Task: estimate the PBE0-D3(BJ) result for the gas-phase reaction Al(NMe2)(OiPr)2 → Al(NMe2)(OiPr) + OiPr.
Answer: r(Al-O), leaving ligand, reactant geometry 1.686 Å, total Wiberg-Mayer bond order to the leaving ligand 0.80, relaxed force constant of the cleaved bond, before cleavage 402 N/m, Bader charge of the leaving ligand in the reactant -0.84 e and electronic bond dissociation energy without fragment relaxation 479 kJ/mol

Q: What does DD-PBE0 on HSE06 geometries give for Ga-site Mn in ZnGaInO4 (P2/m, No. 10) (Ga and Zn ordered in rows, charge +1, spin 3/2, about Cs symmetry, nucleus: Ga with 4 O at 1.88 to 1.90 Å, 3.15 Å from the atom with the most spin) (remark: the isotropic part lacks core polarization)?
A: The Fermi contact term for ⁶⁹Ga is 12.9 MHz and the ⁶⁹Ga anisotropic hyperfine parameter b (A∥ = a + 2b) is 1.12 MHz.

Task: estimate the PBE0-D3(BJ)//ωB97X-D3(BJ) result for the gas-phase dissociative electron attachment e⁻ + NMe2Pr → nPr⁻ + NMe2 (parent molecule: N,N-dimethylpropylamine) (remark: not checked against measurements).
Answer: thermochemical onset at 0 K 3.30 eV

Q: What does r²SCAN-D4//ωB97X-D3(BJ) give for the gas-phase reaction MoOF4 + SiH3OH → MoO(OSiH3)F3 + HF (second reactant: a molecular model of a lone silanol, in its smallest model; surface modeled: silica) (remark: not checked against measurements)?
A: The ΔHr(T = 298 K) is 3.5 kJ/mol.

Task: estimate the transition-state theory with Eckart tunneling on PW6B95-D3(BJ)//ωB97X-D3(BJ) result for the gas-phase silylation reaction ScBr3 + Si2H6 → Sc(SiH3)Br2 + SiH3Br (remark: not checked against measurements).
Answer: log10 k_HPL at 100 °C (k in cm³/molecule/s) -27.7, log10 k_HPL at 200 °C (k in cm³/molecule/s) -24.2, log10 k_HPL at 300 °C (k in cm³/molecule/s) -22.3 and log10 k_HPL at 400 °C (k in cm³/molecule/s) -21.1

Q: What does RPBE at r²SCAN's lattice give for a C–W defect pair (C_{O}–W_{Hf}) in monoclinic HfO2 (P21/c, No. 14) (defect charge -1, O site with CN = 4, C1 point symmetry)?
A: The d(C–W) at the defect is 1.871 Å.

Task: estimate the HSE06 hybrid DFT result for wurtzite GaN:Be (6.25% of cation sites) with compensating N vacancies (2.08% of N sites) (unstressed single-domain crystal, disorder represented by a single Ga45Be3N47 quasirandom cell) (remark: not checked against measurements).
Answer: piezoelectric coefficient e33 0.76 C m⁻², piezoelectric coefficient e31 -0.37 C m⁻², piezoelectric coefficient e15 -0.26 C m⁻² and effective piezoelectric stress coefficient e31,f of a clamped film -0.56 C m⁻²

Task: estimate the PBEsol (partly with r²SCAN force constants) + T-matrix and Boltzmann transport result for Mg-site B in rock salt MgO (1×10²⁰ cm⁻³ defects in the -1 charge state, B displaced from the lattice site on relaxation, without phonon–carrier scattering) (remark: the same calculation in r2SCAN missed its lab check on dopants that give free carriers).
Answer: κL (300 K, defect mass perturbation only) 51.7 W/(m·K)

Task: estimate the r²SCAN+rVV10 result for the reaction [C4H9O3P]H* + Hf(NMe2)4 → [C4H9O3P]Hf(NMe2)3* + HNMe2 (Hf(NMe2)4 = tetrakis(dimethylamido)hafnium) at a full inhibitor layer of butylphosphonic acid (bound by BuPO3H2 + OH* → PC4H10O3* + H2O; 3.4 per nm²), less one molecule per cell, on a-SiO2 with an OH site density of 4.1 sites/nm² (1.45 nm² periodic slab model) (remark: not checked against measurements; a chelated product may be lower; one patch of a glass that a learned potential made; the slab has a lower form).
Answer: reaction energy to the adsorbed products, relative to the separated reactants -3.06 eV and ΔEr for non-interacting reactants going to non-interacting products -2.08 eV

Q: What does r2SCAN meta-GGA give for an isolated [110] wire in vacuum, 0.95 nm in diameter, of TaAs (I41md, No. 109) (periodic Ta10As10 cell of 20 atoms, current parallel to the wire at 300 K, weighted by atomic-sphere projections) (remark: partly reconstructed from the ideal cut; gapped, so only thermal carriers conduct and the value is very unsure)?
A: The fraction of the ballistic conductance carried by undercoordinated atoms is 75.0 %.

Q: What does PW6B95-D3(BJ)//ωB97X-D3(BJ) give for the reactant complex of the gas-phase ligand exchange MoCl4 + SiH2I2 → MoCl3I + SiH2ClI (triplet) (remark: not checked against measurements)?
A: The H_rel (298 K, separated reactants as zero) is -23.5 kJ/mol.

Q: What does rev-vdW-DF2 give for Rh(acac)(cod) adsorbed on Rh(211) (acac: acetylacetonate, cod: 1,5-cyclooctadiene)?
A: The shortest Rh(adsorbate)–Rh(surface) bond length is 3.08 Å, the shortest interfacial C–Rh bond, adsorbate C to surface Rh is 2.15 Å, the shortest interfacial O–Rh bond, adsorbate O to surface Rh is 2.13 Å, the longest intra-adsorbate C-C bond length is 1.54 Å, the maximum Rh–O bond distance in the adsorbate is 2.10 Å and the maximum C–O bond distance in the adsorbate is 1.37 Å.

Q: What does rev-vdW-DF2//r²SCAN+rVV10 give for octafluorocyclobutane adsorbed on hydroxylated anatase TiO2(001), with 4.7 terminal OH per nm² (intact molecule, surface coverage 0.78 nm^-2) (remark: not checked against measurements; the real surface's reconstruction is left out)?
A: The E_ads (negative for stable adsorption) is -0.31 eV.

Q: What does HSE06 hybrid DFT give for Zr-site Pt in ferroelectric orthorhombic ZrO2?
A: The nearest-neighbour Pt–O distance, charge state -2 is 1.97 Å, the Δr(Pt) from the lattice site, q = -2 is 0.91 Å, the nearest-neighbour Pt–O distance, charge state -4 is 2.01 Å and the Δr(Pt) from the lattice site, q = -4 is 1.28 Å.

Q: What does r²SCAN+rVV10 give for the 6-cation-layer CeO2(100) slab (fluorite, Fm-3m) in vacuum (1 H2O adsorbed on each surface per 29 Å² cell) (remark: the same calculation in HSE06 missed its lab check; sensitive to the arrangement of H; the k-mesh can miss a band edge)?
A: The ionization energy from the bulk VBM averaged over both surfaces is 6.70 eV.

Task: estimate the r²SCAN+rVV10//rev-vdW-DF2 result for the CH2CH + O → C2H2 + OH reaction with all species adsorbed on W(110) (remark: not checked against measurements).
Answer: energy change of the surface reaction, each species adsorbed on its own -0.12 eV

Task: estimate the rev-vdW-DF2 result for the reaction cyclo[CH2CH2CH2CH2CH]* → cyclo[CH2CH2CH2CHCH]* + H* on Al-terminated RuAl(100) (remark: this method missed its lab check).
Answer: forward activation barrier from the adsorbed reactant 1.05 eV

Q: What does HSE06 ΔSCF give for an O atom (bonded to 2 Si at 1.63 to 1.65 Å with an angle of 132°; 3.1 Å from the defect's centre; 1.4 Å into the amorphous SiO2 from the interface) at a Si dangling bond (backed by three Si, a centre of the Pb family) (charge 0; spin moment 1 μB; 0.9 Å into the Si from the interface) in a stack of SiO2 on Si(001) under 1.5% biaxial tension (remark: atoms' shifts narrowly missed their lab check; one small model of the interface; the mean of any spin-split line)?
A: The ΔEB(O 1s) referenced to the average line position inside the a-SiO2 layer without the defect is -0.87 eV.

Task: estimate the r²SCAN+rVV10 result for interstitial O at the coincidence interface of tetragonal MoSi2(110) with two sheets of graphene (1 solute per 0.71 nm², 4:13 surface-cell coincidence, twist 13.9°, graphene strain 2.1% and 1.8%) (remark: not checked against measurements; an idealized interface, with no sites tried inside the graphene).
Answer: ΔEFS of an interstitial solute, bulk MoSi2 site to MoSi2 fracture surface (negative if bound) -4.78 eV

Q: What does HSE06 hybrid DFT give for an O–O defect pair (O_{i}–O_{i}) in 4H-SiC (4H polytype, charge -1, spin 1/2, about C1 symmetry, nucleus: C with 4 Si at 1.87 to 1.92 Å, 4.56 Å from the atom with the most spin) (remark: this charge is never the stable one)?
A: The smallest-magnitude principal component of the carbon-13 HFC tensor is 13.9 MHz, the A(¹³C) principal value (second largest in magnitude) is 14.4 MHz, the principal ¹³C hyperfine coupling constant of largest magnitude is 33.4 MHz and the core contribution to A_iso(¹³C) is -6.76 MHz.

Q: What does transition-state theory on r²SCAN+rVV10 give for the reaction HfCl4 → HfCl3* + Cl* at a full inhibitor layer of 1,2,4-triazole (bound by triazole → C2H2N3* + ½ H2; 5.4 per nm²) on Cu(111) (clean surface) (cell footprint 1.48 nm², gas pressure set to 10 Pa) (remark: not checked against measurements; from a constrained structure, not a true saddle; the inhibitors move aside, over an unknown barrier; the product can fall back, so it assumes a further step that takes 1 s; with estimated vibrations)?
A: The common logarithm of the net per-site reaction rate in s⁻¹ at 150 °C, competition from other reactions ignored is 3.3, the common logarithm of the net per-site reaction rate in s⁻¹ at 250 °C, competition from other reactions ignored is 2.8 and the common logarithm of the net per-site reaction rate in s⁻¹ at 350 °C, competition from other reactions ignored is 2.3.

Q: What does r²SCAN+rVV10 give for a CuInP2S6-type monolayer of CuInP2S6 (at +1% biaxial strain, uniform polarization reversal at fixed lattice, starting with the dipole pointing up, s is the path length over all atoms) (remark: not checked against measurements)?
A: The energy relative to the start at s = 0.28 Å is 32.3 meV per 10-atom cell, the energy relative to the start at s = 0.65 Å is 124.7 meV per 10-atom cell, the energy relative to the start at s = 1.02 Å is 207.1 meV per 10-atom cell, the energy relative to the start at s = 1.45 Å is 264.0 meV per 10-atom cell, the energy relative to the start at s = 1.69 Å is 259.2 meV per 10-atom cell and the energy relative to the start at s = 1.95 Å is 241.6 meV per 10-atom cell.

Q: What does HISS give for F on O's site in amorphous In-Ga-Zn oxide (In:Ga:Zn = 2:2:1) (at an O site originally bonded to In at 2.05 Å, In at 2.07 Å, In at 2.14 Å, Fermi level at the conduction band minimum, against ½F2 and ½O2) (remark: a learned potential made the glass; not checked against measurements; one site in one model)?
A: The E_form, charge state +1 is -0.74 eV.

Q: What does r²SCAN molecular dynamics give for the recoil ejection of C from the surface of TiC(100) surface without adsorbates (single trajectory, topmost C bonded to 5 Ti atoms of the slab and given 9.722 eV of kinetic energy along the outward normal, 0.75 nm² supercell, T = 0 K)?
A: The potential energy change at 49.72 fs is 8.28 eV and the potential energy change at 64.64 fs is 8.81 eV.

Task: estimate the r2SCAN meta-GGA result for Cl migration by the interstitial mechanism in zinc-blende AlAs (F-43m) (path: the lowest for long-range travel, charge +1) (remark: not checked against measurements).
Answer: diffusion barrier at -1.5% volume change under isotropic (hydrostatic) strain 1.296 eV, diffusion barrier at +1.5% volume change under isotropic (hydrostatic) strain 1.251 eV, minimum hopping barrier among orientations at ε_biaxial = -2% in the (001) plane 1.181 eV, minimum hopping barrier among orientations at ε_biaxial = +2% in the (001) plane 1.187 eV, Em under [110] uniaxial stress at -1% strain (most favourable orientation) 1.301 eV and Em under [110] uniaxial stress at +1% strain (most favourable orientation) 1.300 eV

Task: estimate the r²SCAN+rVV10 result for a 5-atom W cluster on TiN(111) terminated by a complete O layer at the positions of the next N layer (not reacted with the substrate) (remark: this method missed its lab check; an idealized termination).
Answer: energy of the heaped or upright form less the flat-lying form -1.16 eV

Task: estimate the r²SCAN+rVV10 result for an unsupported 5-cation-layer slab model of the (0001) surface of α-Al2O3 (corundum, R-3c) (indices defined for lattice constants 4.8, 4.8, 13.0 Å, nothing adsorbed) (remark: not checked against measurements; the k-mesh can miss a band edge).
Answer: E_vac − E_VBM averaged over both surfaces 6.62 eV, mean electron affinity of the two faces 1.29 eV and computed VBM–CBM gap (counting any surface states) 5.33 eV

Task: estimate the transition-state theory on ωB97M-V result for the gas-phase reaction MoO2I2 + H2 → MoO2HI + HI (remark: not checked against measurements).
Answer: log10 of the pseudo-first-order rate constant in s⁻¹ at 100 Pa of co-reactant and 200 °C -11.8, log10 of the pseudo-first-order rate constant in s⁻¹ at 100 Pa of co-reactant and 300 °C -9.0 and log10 of the pseudo-first-order rate constant in s⁻¹ at 100 Pa of co-reactant and 400 °C -7.0

Task: estimate the HSE06 + Boltzmann transport with a constant mean free path result for RhLaAs (I41md, No. 109) (cell and coordinates from the r²SCAN meta-GGA) (remark: the same calculation in r2SCAN missed its lab check; a component's sign depends on the scattering that is assumed).
Answer: normal Hall coefficient at 295 K (low field along a, negative for n-type conduction) 4.61 ×10⁻¹⁰ m³/C, low-field ordinary Hall coeff. (295 K, B ∥ c, n-type negative) 0.386 ×10⁻¹⁰ m³/C and orientationally averaged weak-field ordinary Hall coefficient at 295 K 3.20 ×10⁻¹⁰ m³/C

Q: What does r2SCAN meta-GGA give for monoclinic Ga2O3 (β phase, C2/m) with a substitutional Mo density of 6.3×10²⁰/cm³ (1.67% of the Ga lattice sites) (periodic array of neutral dopants, site beside 6 O, at the undoped r2SCAN lattice) (remark: not checked against measurements)?
A: The average linear lattice expansion if the cell were free to relax is 0.152 %, the lattice strain along a if the cell were freed is 0.174 %, the lattice strain along b if the cell were freed is 0.196 %, the lattice strain normal to a and b if the cell were freed is 0.085 %, the linear lattice strain per unit dopant concentration is 2.39 Å^3 and the computed band gap change due to dopant-induced lattice strain alone is -0.035 eV.

Task: estimate the r²SCAN+rVV10 result for polar orthorhombic (Pca21) ZrO2 with Ca on 3.12% of the cation sites and compensating vacancies on 1.56% of the O sites ((001) film at +2% biaxial strain, one quasi-random Zr31CaO63 cell, uniform polarization reversal with oxygen crossing the cation planes, through Pbcm).
Answer: average anion displacement relative to the cations 0.737 Å and effective charge per anion over the polarisation reversal path -2.06 e

Task: estimate the optB88-vdW//rev-vdW-DF2 result for the reaction Ru(EtCp)2* + H* → Ru(EtCp)* + EtCpH* on Ru/Si-terminated CsCl-type RuSi(110) (EtCpH: 1-ethylcyclopentadiene) (remark: this method puts whole depositions too far uphill).
Answer: energy change of the surface reaction, each species adsorbed on its own -0.94 eV